LaMn2Si2C (P4/mmm)
functional: r2SCAN meta-GGA
formation energy: -0.42 eV per atom

Cs2TiI4Cl2 (C2/m)
functional: r2SCAN meta-GGA
r2SCAN gap without the coupling: 1.20 eV

ZrCrSi (P4/nmm)
functional: r2SCAN meta-GGA
electrons per atom (filled shells, Zr 4d): 3.1
band centre from the Fermi level (filled shells, Zr 4d): -2.05 eV
electrons per atom (filled shells, Cr 3d): 5.0
band centre from the Fermi level (filled shells, Cr 3d): -2.25 eV
electrons per atom (filled shells, Si 3p): 3.1
band centre from the Fermi level (filled shells, Si 3p): -3.06 eV

Hf10NiSnSb4 (I422)
functional: r2SCAN meta-GGA
nearest neighbours (Hf–Hf): 2.77 Å
nearest neighbours (Ni–Sn): 2.77 Å
nearest neighbours (Hf–Ni): 2.85 Å
nearest neighbours (Hf–Sb): 2.90 Å